Simulation summary

| Crystal | System | Functional | Remark | ²H quadrupole coupling C_Q (eQV_zz/h) [MHz] | EFG asymmetry parameter η |
|---|---|---|---|---|---|
| am-InGaZnO$_4$ | H atom (of a hydroxyl; nearest O at 0.971 and 2.13 Å; its O has Ga at 1.89 Å (which has 4 O), Zn at 2.01 Å (5 O)) at interstitial H (charge +1; as a hydroxyl; nearest metals Zn at 2.2 Å, Ga at 2.4 Å, In at 2.7 Å, Ga at 2.8 Å and In at 2.9 Å) | DFT-r2SCAN | such values missed their lab check, which had only other elements; a learned potential made the glass | 0.282 | 0.04 |